Ag<sub>5</sub>Sn<sub>2</sub> (space group P-1) | vdW-DF-cx (remark: doubtful: it includes the strain energy of another functional's geometry) | formation enthalpy 0.03 eV atom⁻¹